SevenNet-l3i5 (machine-learned potential) predicts that KNa2POS3 [Cm] (at 0.5 GPa) has a volume of 22 Å³/atom.
r2SCAN0 predicts that Na3AgI3Br [Pm-3m] has a volume of 30 Å³/atom.